With PBEsol, we obtain for GeSi13 (Cm) (external pressure of 0.5 GPa) (remark: doubtful) an electron effective mass of 0.26 m_e. With QSGW, we obtain for AuLiCl2 (R-3m) a computed band gap of 6.16 eV. With MACE-MPA-0 (machine-learned potential), we obtain for W3ReMn8 (P3m1) a bulk modulus of 249 GPa. With PBEsol, we obtain for V3TaB4 (P-1) a formation energy of -0.84 eV/atom. Calculations on HgSbP (R3m) with PBEsol yield a volume of 24.7 Å³/atom. Calculations on BaGe3O4 (P-62c) with r2SCAN yield an elastic constant C13 of 23.34 GPa, an elastic constant C33 of 181.7 GPa, an elastic constant C44 of 40.55 GPa and a Poisson's ratio (Hill average) of 0.267. Calculations on TlRhNbLi (F-43m) with optB88-vdW yield a volume of 16.4 Å³/atom. With HSE03, we obtain for AgScGe2 (P4/nmm) (remark: without LO-TO splitting) a highest zone-center phonon of 232 cm-1. Calculations on Ga4NbZr (P6/mmm) with r2SCAN yield a formation energy of -0.28 eV/atom. With rev-vdW-DF2, we obtain for ordered Zr1.5Ti0.5HfGe2 (Amm2) (remark: doubtful: it includes the strain energy of another functional's geometry) a formation energy of -0.73 eV/atom. Calculations on AlIn6P3As4 (R3m) (external pressure of 3 GPa) with PBEsol yield a volume of 20.2 Å³/atom. Calculations on In4Cr2Ca (I4/mmm) with r2SCAN (remark: not the ground state) yield a magnetic moment of 1.08 μB/atom.